Calculated properties

the gas-phase protolysis Hf(CH3O)4 + CH3SH → Hf(CH3O)3(CH3S) + CH3OH by ωB97X-D3(BJ) → entropy change of the reaction at 298 K and 1 bar 10.2 J/(mol K), ΔZPE of reaction 7.7 kJ mol⁻¹
gas-phase abstraction Pt(CH3)2(cod) + O → Pt(cyclo[CH2CH2CHCHCH2CHCHCH])(CH3)2 + OH, cod: 1,5-cyclooctadiene by ωB97X-D3(BJ) → entropy change of the reaction at 298 K and 1 bar 38.5 J/(mol K), ΔZPE of reaction -15.1 kJ mol⁻¹
homogeneous gas reaction Sn(CH3)4 + SiF2 → Sn(SiF2CH3)(CH3)3 (bond insertion) by ωB97X-D3(BJ) → entropy change of the reaction at 298 K and 1 bar -147.8 J/(mol K), ΔZPE of reaction 8.4 kJ mol⁻¹
gas-phase protolysis Hf(N(CH3)2)3Cp + HI → Hf(N(CH3)2)3I + CpH by ωB97X-D3(BJ) → entropy change of the reaction at 298 K and 1 bar 30.0 J/(mol K), ΔZPE of reaction 10.7 kJ mol⁻¹
the gas-phase silylation RhCl3 + SiHCl3 → Rh(SiCl3)Cl2 + HCl by ωB97X-D3(BJ) (remark: a ground state's spin is unsure) → entropy change of the reaction at 298 K and 1 bar -19.8 J/(mol K), ΔZPE of reaction -5.3 kJ mol⁻¹
Cl + Si(OCH3)4 → HCl + Si(OCH2)(OCH3)3 (abstraction, gas phase) by ωB97X-D3(BJ) → entropy change of the reaction at 298 K and 1 bar 37.4 J/(mol K), ΔZPE of reaction -19.8 kJ mol⁻¹
gas-phase reaction of HfI4 with CH3C(O)OH to form Hf(CH3C(O)O)I3 by proton transfer and HI elimination by ωB97X-D3(BJ) → entropy change of the reaction at 298 K and 1 bar -4.4 J/(mol K), ΔZPE of reaction -14.9 kJ mol⁻¹
gas-phase addition Nb((CH3)3CN)(N(CH3)2)3 + HI → Nb((CH3)3CNH)(N(CH3)2)3I by ωB97X-D3(BJ) → entropy change of the reaction at 298 K and 1 bar -150.3 J/(mol K), ΔZPE of reaction 21.5 kJ mol⁻¹
gas-phase formation of Ti(SiCl3)Cl3 and SiCl3CH3 from Ti(CH3)Cl3 and Si2Cl6 by silylation by ωB97X-D3(BJ) → entropy change of the reaction at 298 K and 1 bar 0.6 J/(mol K), ΔZPE of reaction 4.5 kJ mol⁻¹
gas-phase Nb(N(CH3)2)5 + OH -> Nb(CH3NCH2)(N(CH3)2)4 + H2O by ωB97X-D3(BJ) → entropy change of the reaction at 298 K and 1 bar 37.8 J/(mol K), ΔZPE of reaction -2.6 kJ mol⁻¹
gas-phase reaction of IrCl3 with (CH3)3CNH2 to form Ir((CH3)3CNH)Cl2 by proton transfer and HCl elimination by ωB97X-D3(BJ) → entropy change of the reaction at 298 K and 1 bar -39.7 J/(mol K), ΔZPE of reaction -10.3 kJ mol⁻¹
protonolysis reaction SiHI2CH3(g) + HI(g) → SiHI3(g) + CH4(g) by ωB97X-D3(BJ) → entropy change of the reaction at 298 K and 1 bar -17.8 J/(mol K), ΔZPE of reaction 8.4 kJ mol⁻¹
ligand redistribution IrCl3(g) + AlI3(g) → IrCl2I(g) + AlClI2(g) by ωB97X-D3(BJ) → entropy change of the reaction at 298 K and 1 bar 8.9 J/(mol K), ΔZPE of reaction 0.3 kJ mol⁻¹
gas-phase abstraction Rh(EtCp)(chd) + F → Rh(cyclo[CH2CHCHCHCHCH])(EtCp) + HF, chd: 1,3-cyclohexadiene by ωB97X-D3(BJ) → entropy change of the reaction at 298 K and 1 bar 27.0 J/(mol K), ΔZPE of reaction -10.9 kJ mol⁻¹
gas-phase protolysis Mo(N(CH3)2)4 + CH3CH(CH3)OH → Mo(CH3CH(CH3)O)(N(CH3)2)3 + HN(CH3)2 by ωB97X-D3(BJ) → entropy change of the reaction at 298 K and 1 bar -3.3 J/(mol K), ΔZPE of reaction 4.3 kJ mol⁻¹
gas-phase reaction MoH2Cp2 + C6H5OH → MoH2(OC6H5)Cp + CpH, second reactant: a molecular model of a phenolic hydroxyl; surface modeled: an oxidised carbon mask, or a resist by ωB97X-D3(BJ) → entropy change of the reaction at 298 K and 1 bar 32.0 J/(mol K), ΔZPE of reaction -8.2 kJ mol⁻¹
gas-phase ligand exchange Cu(iPr-amd) + SiH(CH3)3 → CuH + Si(CH3)3(N(C(CH3)(NCH(CH3)2))(CH(CH3)2)), iPr-amd: N,N'-diisopropylacetamidinate by ωB97X-D3(BJ) → entropy change of the reaction at 298 K and 1 bar -38.9 J/(mol K), ΔZPE of reaction -1.4 kJ mol⁻¹
ligand redistribution RuF5(g) + AlI3(g) → RuF4I(g) + AlFI2(g) by ωB97X-D3(BJ) → entropy change of the reaction at 298 K and 1 bar 11.7 J/(mol K), ΔZPE of reaction -0.5 kJ mol⁻¹
gas-phase abstraction channel Cu(iPr-amd) + CH3 → Cu(CH3CH(CH3)NC(CH3)NC(CH3)CH3) + CH4, iPr-amd: N,N'-diisopropylacetamidinate by ωB97X-D3(BJ) → entropy change of the reaction at 298 K and 1 bar -6.7 J/(mol K)
gas-phase oxidative addition Ru(Me-amd)2(CO) + CH4 → RuH(Me-amd)2(CH3)(CO), Me-amd: N,N'-dimethylacetamidinate by ωB97X-D3(BJ) (remark: a species has a lower, rearranged form; the path may end in a higher isomer of the product) → entropy change of the reaction at 298 K and 1 bar -144.7 J/(mol K), ΔZPE of reaction 5.4 kJ mol⁻¹
protonolysis reaction SiH(CH3)(NH2)2(g) + NH3(g) → SiH(NH2)3(g) + CH4(g) by ωB97X-D3(BJ) → entropy change of the reaction at 298 K and 1 bar -21.1 J/(mol K), ΔZPE of reaction 1.6 kJ mol⁻¹
protonolysis reaction HfI4(g) + CH3SH(g) → Hf(CH3S)I3(g) + HI(g) by ωB97X-D3(BJ) → entropy change of the reaction at 298 K and 1 bar -0.8 J/(mol K), ΔZPE of reaction -6.0 kJ mol⁻¹
protonolysis reaction Sn(CH3O)Cl(g) + CH3OH(g) → Sn(CH3O)2(g) + HCl(g) by ωB97X-D3(BJ) → entropy change of the reaction at 298 K and 1 bar -16.7 J/(mol K), ΔZPE of reaction -11.3 kJ mol⁻¹
gas-phase reaction Hf(MeCp)2(CH3)2 + Si(OH)(CH3)(OSiH3)2 → Hf(OSi(CH3)(OSiH3)2)(MeCp)(CH3)2 + MeCpH, second reactant: a molecular model of a silanol beside a methyl; surface modeled: a low-k organosilicate; MeCpH: 1-methylcyclopentadiene by ωB97X-D3(BJ) → entropy change of the reaction at 298 K and 1 bar 8.9 J/(mol K), ΔZPE of reaction -6.0 kJ mol⁻¹
protolytic ligand exchange Mo(N(CH3)2)4 + N2H4 → Mo(N(CH3)2)3(NH2NH) + HN(CH3)2 in the gas phase by ωB97X-D3(BJ) → entropy change of the reaction at 298 K and 1 bar 7.5 J/(mol K), ΔZPE of reaction 4.7 kJ mol⁻¹
gas-phase oxidative addition of CH4 to CoH(PF3)3 to form CoH2(CH3)(PF3)3 by ωB97X-D3(BJ) (remark: the path may end in a higher isomer of the product) → entropy change of the reaction at 298 K and 1 bar -158.9 J/(mol K), ΔZPE of reaction 3.4 kJ mol⁻¹
the gas-phase protolysis Al(CH3)(OH)2 + H2O → Al(OH)3 + CH4 by ωB97X-D3(BJ) → entropy change of the reaction at 298 K and 1 bar -30.9 J/(mol K), ΔZPE of reaction 4.3 kJ mol⁻¹
gas-phase reaction CoCp(CO)2 + SiF(OSiH3)3 → CoF(CO)2 + Si(OSiH3)3(cyclo[CHCHCHCHCH]), second reactant: a molecular model of a fluoride; surface modeled: silica by ωB97X-D3(BJ) → entropy change of the reaction at 298 K and 1 bar 30.4 J/(mol K), ΔZPE of reaction -10.6 kJ mol⁻¹
the gas-phase protolysis TaCp(CO)4 + CH3OH → Ta(CH3O)(CO)4 + CpH by ωB97X-D3(BJ) → entropy change of the reaction at 298 K and 1 bar 13.5 J/(mol K), ΔZPE of reaction -3.6 kJ mol⁻¹
gas-phase reaction Cu(iPr-amd) + H2O → Cu(OH) + HiPr-amd, iPr-amd: N,N'-diisopropylacetamidinato by PBE0-D3(BJ) (remark: not checked against measurements) → entropy change of the reaction at 298 K and 1 bar 28 J/(mol K)
the gas-phase reaction MoO2Br2 + SiCl(OSiH3)3 → MoO2BrCl + SiBr(OSiH3)3, second reactant: a molecular model of a chloride; surface modeled: silica by ωB97X-D3(BJ) → entropy change of the reaction at 298 K and 1 bar 2.4 J/(mol K)
gas-phase reaction Co(Me-amd)2 → Co + CH3NC(CH3)N(CH3)N(CH3)C(CH3)NCH3, Me-amd: N,N'-dimethylacetamidinate by PBE0-D3(BJ) (remark: not checked against measurements; a ground state's spin is unsure) → Δ_rS(298 K, 1 bar) 110 J/(mol K)